the first transition state in the aqueous cleavage of the Al-O bond of Al(OH)2(H2O)-OAl(OH)2(H2O) (a cluster model of Al2O3) by HO2⁻ (keeping its O-O bond), 3 further explicit waters, etchant at 1 mol/L, a path on which the metal first binds the new group; at this point: Al-O forms
functional: ωB97M-V/SMD//B3LYP-D4
Al-O Wiberg bond order (bond to the leaving group): 0.62
intrinsic atomic orbital charge on the central Al: 1.49 e
intrinsic atomic orbital charge on the leaving O: -1.11 e
Al-O Wiberg bond order (forming bond): 0.17

the second transition state in the aqueous cleavage of the Al-O bond of Al(OH)F(H2O)-OAl(OH)2(H2O) (a cluster model of Al2O3) by H2O2 (keeping its O-O bond), 3 further explicit waters, etchant at 1 mol/L, a path on which the metal first binds the new group; at this point: 3 H transfers
functional: ωB97M-V/SMD//B3LYP-D4
Al-O Wiberg bond order (bond to the leaving group): 0.36
intrinsic atomic orbital charge on the central Al: 1.47 e
intrinsic atomic orbital charge on the leaving O: -0.89 e

second intermediate in the aqueous cleavage of the Al-O bond of Al(OH)2(H2O)-OSi(OH)3 (a cluster model of a silicate of Al) by HCl, 3 further explicit waters, etchant at 1 mol/L, its parts already together, a path on which the metal first binds the new group; at this point: with the bond whole and a new group other than water on the metal
functional: ωB97M-V/SMD//B3LYP-D4
Al-O Wiberg bond order (bond to the leaving group): 0.30
intrinsic atomic orbital charge on the central Al: 1.38 e
intrinsic atomic orbital charge on the leaving O: -0.87 e
Al-Cl Wiberg bond order (new bond): 0.63

first activated complex formed when an aqueous H2PO4⁻ ion breaks the aluminum–oxygen bond of the Al2O3 model compound Al(OH)2(H2O)-OAl(OH)2(H2O), 3 further explicit waters, etchant at 1 mol/L, a path on which the metal first binds the new group; at this point: Al-O forms
functional: ωB97M-V/SMD//B3LYP-D4
Al-O Wiberg bond order (bond to the leaving group): 0.43
intrinsic atomic orbital charge on the central Al: 1.54 e
intrinsic atomic orbital charge on the leaving O: -0.91 e
Al-O Wiberg bond order (forming bond): 0.15

the first transition state in the aqueous cleavage of the Al-O bond of Al(OH)F(H2O)-OAl(OH)2(H2O) (a cluster model of Al2O3) by HCl, 3 further explicit waters, etchant at 1 mol/L, its parts already together, a path on which the metal first binds the new group; at this point: Al-Cl forms
functional: ωB97M-V/SMD//B3LYP-D4
Al-O Wiberg bond order (bond to the leaving group): 0.41
intrinsic atomic orbital charge on the central Al: 1.55 e
intrinsic atomic orbital charge on the leaving O: -0.92 e
Al-Cl Wiberg bond order (forming bond): 0.14

first transition state for Al-O bond cleavage by HF with H3O⁺ in the Al2O3 cluster model Al(OH)F(H2O)-OAl(OH)2(H2O) in water, 3 further explicit waters, etchant at 1 mol/L, its parts already together, a path on which the metal first binds the new group; at this point: Al-F forms and H transfer
functional: ωB97M-V/SMD//B3LYP-D4
Al-O Wiberg bond order (bond to the leaving group): 0.40
intrinsic atomic orbital charge on the central Al: 1.59 e
intrinsic atomic orbital charge on the leaving O: -0.90 e
Al-F Wiberg bond order (forming bond): 0.07

first transition state in the aqueous cleavage of the Al-O bond of Al(OH)2(H2O)-OSi(OH)3 (a cluster model of a silicate of Al) by oxalic acid, 3 further explicit waters, etchant at 1 mol/L, a path on which the metal first binds the new group; at this point: Al-O forms
functional: ωB97M-V/SMD//B3LYP-D4
Al-O Wiberg bond order (bond to the leaving group): 0.61
intrinsic atomic orbital charge on the central Al: 1.56 e
intrinsic atomic orbital charge on the leaving O: -1.06 e
Al-O Wiberg bond order (forming bond): 0.14

the first intermediate in the aqueous cleavage of the Al-O bond of Al(OH)2(H2O)-OSi(OH)3 (a cluster model of a silicate of Al) by F⁻, 3 further explicit waters, etchant at 1 mol/L, a path on which the metal first binds the new group; at this point: with the bond whole and a new group other than water on the metal
functional: ωB97M-V/SMD//B3LYP-D4
Al-O Wiberg bond order (bond to the leaving group): 0.58
intrinsic atomic orbital charge on the central Al: 1.57 e
intrinsic atomic orbital charge on the leaving O: -1.07 e
Al-F Wiberg bond order (new bond): 0.55